[PW6B95-D3(BJ)//ωB97X-D3(BJ) (ωB97X-V for some structures)] protolytic elimination of HCl from ReCl5 + HI to form ReCl4I in the gas phase (remark: the same calculation in ωB97M-V missed its lab check on activation energies; strong spin-orbit coupling is left out): activation enthalpy at 298 K (from separated reactants, triplet path) = 12.5 kJ/mol
[ωB97M-V//ωB97X-D3(BJ)] the gas-phase ligand exchange Ti(CH3)2Cp2 + SiH3N(CH3)2 → Ti(N(CH3)2)(CH3)Cp2 + SiH3CH3 (remark: not checked against measurements): activation enthalpy at 298 K (from separated reactants, singlet path) = 160.1 kJ/mol
[CCSD(T)//ωB97X-D3(BJ)] gas-phase oxidative addition of Si2H6 to RhH(CO)3 to form RhH(SiH3)2(CO)3 (remark: the same calculation in ωB97M-V missed its lab check on activation energies; its basis overbinds saddles with such heavy atoms, so the barrier is probably too low): activation enthalpy at 298 K (from separated reactants, singlet path) = 20.2 kJ/mol
[ωB97M-V//ωB97X-D3(BJ)] the gas-phase protolysis Ti(N(CH3)2)2Cl2 + N2H4 → Ti(N(CH3)2)(NH2NH)Cl2 + HN(CH3)2 (remark: this method missed its lab check on activation energies): activation enthalpy at 298 K (from separated reactants, singlet path) = 19.6 kJ/mol
[r2SCAN-D4//ωB97X-D3(BJ)] gas-phase abstraction reaction between Cu(acac)2 and chlorine atoms producing Cu(CH3C(O)CHC(CH2)O)(acac) plus HCl, acac: acetylacetonate (remark: the same calculation in ωB97M-V missed its lab check on activation energies): activation enthalpy at 298 K (from separated reactants, triplet path) = -53.2 kJ/mol
[PBE0-D3(BJ)//ωB97X-D3(BJ)] gas-phase protolytic ligand exchange between TiI4 and CH3C(O)OH forming Ti(CH3C(O)O)I3 and HI (remark: the same calculation in ωB97M-V missed its lab check on activation energies): activation enthalpy at 298 K (from separated reactants, singlet path) = 13.6 kJ/mol
[r2SCAN-D4//ωB97X-D3(BJ)] protolytic elimination of CH4 from AlH(CH3)2 + CH3CH2OH to form AlH(CH3CH2O)(CH3) in the gas phase (remark: the same calculation in ωB97M-V missed its lab check on activation energies): activation enthalpy at 298 K (from separated reactants, singlet path) = -42.4 kJ/mol
[PW6B95-D3(BJ)//ωB97X-D3(BJ)] gas-phase protolysis NbH3Cp2 + CH3OH → NbH3(CH3O)Cp + CpH (remark: the same calculation in ωB97M-V missed its lab check on activation energies): activation enthalpy at 298 K (from separated reactants, singlet path) = 152.8 kJ/mol
[ωB97M-V//ωB97X-D3(BJ)] the gas-phase protolysis Ru(Me-amd)2(CO)2 + HN(CH3)2 → Ru(N(CH3)2)(Me-amd)(CO)2 + HMe-amd, HMe-amd: N,N'-dimethylacetamidine, Me-amd: N,N'-dimethylacetamidinate (remark: this method missed its lab check on activation energies; the saddle lies below the separated products): activation enthalpy at 298 K (from separated reactants, singlet path) = -35.3 kJ/mol
[PBE0-D3(BJ)//ωB97X-D3(BJ)] gas-phase protolytic ligand exchange between TiBr4 and CH3C(O)OH forming Ti(CH3C(O)O)Br3 and HBr (remark: the same calculation in ωB97M-V missed its lab check on activation energies; the saddle lies below the separated products): activation enthalpy at 298 K (from separated reactants, singlet path) = 8.9 kJ/mol
[PBE0-D3(BJ)//ωB97X-D3(BJ)] gas-phase protolytic ligand exchange between ZrCl4 and (CH3)3CNH2 forming Zr((CH3)3CNH)Cl3 and HCl (remark: the same calculation in ωB97M-V missed its lab check on activation energies; the saddle lies below the separated products): activation enthalpy at 298 K (from separated reactants, singlet path) = 52.2 kJ/mol
[r2SCAN-D4//ωB97X-D3(BJ)] vapor-phase ligand metathesis of SiH2F2 with AlH3 giving SiH3F and AlH2F (remark: not checked against measurements): activation enthalpy at 298 K (from separated reactants, singlet path) = -23.2 kJ/mol
[PBE0-D3(BJ)//ωB97X-D3(BJ)] gas-phase ligand exchange Hf(N(CH3)2)4 + SiH2I2 → Hf(N(CH3)2)3I + SiH2IN(CH3)2 (remark: not checked against measurements): activation enthalpy at 298 K (from separated reactants, singlet path) = -27.3 kJ/mol
[CCSD(T)//ωB97X-D3(BJ)] the gas-phase oxidative addition IrCl3 + CH3CH2I → Ir(C2H5)Cl3I (remark: the same calculation in ωB97M-V missed its lab check on activation energies; strong spin-orbit coupling is left out; backside and radical paths weren't searched; its basis overbinds saddles with such heavy atoms, so the barrier is probably too low): activation enthalpy at 298 K (from separated reactants, triplet path) = 4.1 kJ/mol
[PBE0-D3(BJ)//ωB97X-D3(BJ)] gas-phase protolytic ligand exchange between RuCl4 and (CH3)3CNH2 forming Ru((CH3)3CNH)Cl3 and HCl (remark: the same calculation in ωB97M-V missed its lab check on activation energies; a ground state's spin is unsure): activation enthalpy at 298 K (from separated reactants, singlet path) = 19.9 kJ/mol
[r2SCAN-D4//ωB97X-D3(BJ)] vapor-phase ligand metathesis of ReF6 with SiCl4 giving ReClF5 and SiCl3F (remark: not checked against measurements; strong spin-orbit coupling is left out): activation enthalpy at 298 K (from separated reactants, doublet path) = 115.5 kJ/mol
[ωB97M-V//ωB97X-D3(BJ)] protolytic elimination of C2H6 from Ga(C2H5)F2 + HF to form GaF3 in the gas phase (remark: this method missed its lab check on activation energies): activation enthalpy at 298 K (from separated reactants, singlet path) = 46.8 kJ/mol
[ωB97M-V//ωB97X-D3(BJ)] abstraction reaction H + Ir(Me-amd)(CO)2 → H2 + Ir(CH3NC(CH3)NCH2)(CO)2 (gas phase), Me-amd: N,N'-dimethylacetamidinate (remark: this method missed its lab check on activation energies): activation enthalpy at 298 K (from separated reactants, doublet path) = 13.4 kJ/mol
[ωB97M-V//ωB97X-D3(BJ) (ωB97X-V for some structures)] gas-phase oxidative addition Ru(cymene) + H2S → RuH(cymene)(SH), cymene: p-cymene (remark: this method missed its lab check on activation energies): activation enthalpy at 298 K (from separated reactants, triplet path) = -82.4 kJ/mol
[r2SCAN-D4//ωB97X-D3(BJ)] the gas-phase protolysis RhCp(CO)2 + CH3C(O)OH → Rh(CH3C(O)O)(CO)2 + CpH (remark: the same calculation in ωB97M-V missed its lab check on activation energies; part of the path wasn't followed, so the barrier may be higher): activation enthalpy at 298 K (from separated reactants, singlet path) = 64.0 kJ/mol
[r2SCAN-D4//ωB97X-D3(BJ)] gas-phase reaction Ru(C2H5)Cp(CO) + Si(NH2)(OSiH3)3 → RuH(NHSi(OSiH3)3)(C2H5)Cp(CO), second reactant: a molecular model of an amino group on oxide; surface modeled: silicon oxynitride (remark: not checked against measurements): activation enthalpy at 298 K (from separated reactants, singlet path) = 45.5 kJ/mol
[ωB97M-V//ωB97X-D3(BJ)] gas-phase oxidative addition MoHCp(CO)2 + CH4 → MoH2(CH3)Cp(CO)2 (remark: this method missed its lab check on activation energies): activation enthalpy at 298 K (from separated reactants, singlet path) = 9.2 kJ/mol
[ωB97M-V//ωB97X-D3(BJ)] the gas-phase reaction Hf(CH3)2Cp2 + Si(NH2)4 → Hf(CH3)2(NH2)Cp + Si(NH2)3(cyclo[CHCHCHCHCH]), second reactant: a molecular model of an amino group; surface modeled: silicon nitride (remark: not checked against measurements; the saddle lies below the separated products; another of the model's groups binds in the highest saddle, which may lie too low; a lower saddle may exist): activation enthalpy at 298 K (from separated reactants, singlet path) = 136.5 kJ/mol
[ωB97M-V//ωB97X-D3(BJ)] gas-phase abstraction reaction of W(CH3)6 with OH to give W(CH2)(CH3)5 and H2O (remark: this method missed its lab check on activation energies): activation enthalpy at 298 K (from separated reactants, doublet path) = -8.6 kJ/mol